DFT results

| crystal | system | theory | remark | specific resistance added to the clean boundary's [fΩ m²] | specific resistance [fΩ m²] | mean electron reflection probability [%] | Landauer conductance per area [×10¹⁵ S/m²] |
|---|---|---|---|---|---|---|---|
| Sc at the grain boundary of a Σ7 (321)[-111] symmetric tilt bicrystal of bcc Mo | substitutional (Mo replaced), solute loading 1.08 atoms per nm² | r2SCAN + Landauer transport | this method missed its lab check on pure metals' clean boundaries; may not be converged | 0.091 | 0.857 | 50.5 | 0.5896 |
| silver at the symmetric [1-10] tilt boundary Σ3 (112) of fcc rhodium | substitutional (Rh replaced), solute loading 2.83 atoms per nm² | LAK + Landauer transport | the same calculation in r2SCAN missed its lab check on pure metals' clean boundaries; may not be converged | 0.082 | 0.429 | 50.0 | 1.165 |